Computed values

Compound	Space group	System	Theory	Remark	Result
Mo(110)/a-SiO2/Mo(110) MIM structure with 1.8 added oxygen atoms per nm²	-	O atom (bonded to 2 Mo at 1.97 to 2.08 Å and 1 La at 2.21 Å; bonded to the added La; 1.3 Å outside the electrode's outer plane) at La on Mo's site (1.6 Å into the amorphous SiO2 from the electrode's outer plane) in a stack	PBEsol ΔSCF on r2SCAN geometries	atoms' shifts narrowly missed their lab check; one small model of the interface; the stack has a lower, rebuilt form; includes a wider rearrangement of the stack; atoms move off their sites; the shift's zero is unsure by a few tenths of an eV	core-level O 1s binding-energy shift (relative to the mean line 3 to 5.5 Å from the metal in the amorphous SiO2 without the defect) -2.09 eV; initial-state part of the O 1s shift (relative to the mean line 3 to 5.5 Å from the metal in the amorphous SiO2 without the defect) 0.06 eV; final-state (screening) part of the O 1s shift (relative to the mean line 3 to 5.5 Å from the metal in the amorphous SiO2 without the defect) -2.15 eV
amorphous ternary oxide containing gallium and zinc in a mole ratio of 1 to 2	-	O atom (bonded to 1 Ga and 3 Zn; to 1 Ga and 2 Zn without the defect; 3.88 Å from the defect) at interstitial H (charge +1; as a hydroxyl; nearest metals Zn at 2.3 Å, Zn at 2.5 Å, Ga at 2.6 Å, Zn at 2.8 Å and Zn at 2.9 Å)	HSE06 on r2SCAN geometries	such values missed their lab check; a learned potential made the glass	quadrupole coupling C_Q of ¹⁷O -2.66 MHz
the reaction Al(C2H5)3* → Al(C2H5)2* + C2H5* on Al/Sc-terminated Al3Sc(111) precovered with 2.5 (MeCp) per nm²	-	2.03 nm² cell	harmonic transition-state theory on optB88-vdW//rev-vdW-DF2	the same calculation in rev-vdW-DF2 missed its lab check on clean surfaces' barriers; the layer rearranges into a higher form than its reference, and a lower one may exist; may include a further rebuilding of the surface; any barrier to entering the layer is left out; may be too fast, as any rise to the separated fragments isn't counted	log10 of the reaction probability per collision from the gas (300 °C, if the layer doesn't block it) -9.5
m-phase HfO2 (P21/c), Ca dopant at 3.12% of cation sites, O vacancies at 1.56% (charge-compensating) and 3.12% (uncompensated) of O sites	-	relaxed lattice parameters and positions (zero stress), one Hf31CaO61 SQS, no configurational averaging	PBEsol	not checked against measurements; a structure wasn't relaxed in its final electronic state	shortest edge of the pseudocubic cell 5.099 Å; middle edge of the pseudocubic cell 5.172 Å; longest edge of the pseudocubic cell 5.270 Å
HfO2(-111) (monoclinic, clean surface)	-	surface O atom (bonded to 3 Hf, and to Nb of the adsorbate; 0.4 Å below the adsorbate-free surface's top heavy atom) beside reacted NbCl5 (split into Cl4Nb (on Hf and O) and Cl (on Hf)), surface coverage 0.76 nm⁻²	r2SCAN+rVV10	other products may be lower	shortest bond length O-Hf 2.14 Å; longest bond length O-Hf 2.55 Å; bond length O-Nb (to the adsorbate) 2.02 Å
the reaction SiHCl3* → SiCl3* + H* on Si-terminated NbSi2(10-12) precovered with 13.7 Si per nm²	-	1.53 nm² cell	rev-vdW-DF2	this method missed its lab check on clean surfaces' barriers; the layer has a lower arrangement that the search missed; the surface itself rearranges	activation barrier from the adsorbed reactant 0.61 eV; energy of the transition state relative to the gas-phase reactant 0.12 eV
interstitial Co in amorphous As2Se3	-	average of the lowest-energy sites of the cells	r2SCAN	not checked against measurements; a learned potential made the glass; the guest binds to a flaw of the glass in some cells; charge or spin leaves the guest in some cells; inside a band	transition level above valence band (+3/+2) -0.21 eV
bare TiN(100) surface	-	Hf atom (in C4H12HfN2; bonded to 2 N, and to N of the surface) of the adsorbed product of the step Hf(NMe2)3* → Hf(NMe2)2* + NMe2* (earlier: Hf(NMe2)4 dissociates at its bond to NMe2), surface coverage 0.86 nm⁻²	PBEsol ΔSCF on r2SCAN+rVV10 geometries	its lab check passed, but had no case like this; the program warned about the relaxation's electronic state; its calibration, in a metal, may not carry over; the product may have lower forms; less sure for a transition metal in a compound	core-level Hf 4f7/2 binding energy (from the Fermi level, calibrated to one measured line) 14.69 eV
diamond-cubic Ge	Fd-3m, #227	interstitial C, at the measured lattice, charge +1, spin 1/2, about C2v symmetry, nucleus: Ge with 4 Ge at 2.39 to 2.45 Å, 3.53 Å from the atom with the most spin, mean of 2 alike	DD-PBE0 on HSE06 geometries	the isotropic part lacks core polarization	isotropic ⁷³Ge hyperfine coupling a -13.2 MHz; axial ⁷³Ge hyperfine coupling b (A∥ = a + 2b) -2.47 MHz
Si(100)-(2×1) passivated with one Br per dimer atom (two per dimer)	-	etch step (*Si)2SiBr2 → the surface without it + SiBr2(g) (SiBr2 leaving; once the site has reacted with 1 Br2), 1.18 nm² supercell	rev-vdW-DF2//r2SCAN+rVV10	not checked against measurements; includes the strain of a crowded layer; one ligand starts as a bridge to another atom; other bonds change too	reaction energy (to the adsorbed products, before desorption) 0.03 eV
MgF2	P42/mnm	rutile-type structure, in shear on (010) along [001], other stresses relaxed	r2SCAN	-	true shear stress (at 38.5% shear strain) 14.1 GPa; true shear stress (at 40.2% shear strain) 13.9 GPa; true shear stress (at 42% shear strain) 13.2 GPa
amorphous ternary oxide containing gallium and zinc in a mole ratio of 1 to 1	-	Zn atom (bonded to 4 O; 2.65 Å from the defect) at interstitial H (charge -1; as a hydroxyl; nearest metals Zn at 2.4 Å, Zn at 2.4 Å, Zn at 2.6 Å, Zn at 2.7 Å and Zn at 3.2 Å)	r2SCAN	not checked against measurements; a learned potential made the glass; metals trap two of the electrons; includes a lasting rearrangement of the glass; without the cell's charged background, about 0.2 eV higher per unit of positive charge; with the core hole its sign may differ	initial-state Zn 1s binding-energy shift (relative to its element's mean in the defect-free film) -0.54 eV; initial-state Zn 1s binding-energy shift (relative to the same atom without the defect) 0.27 eV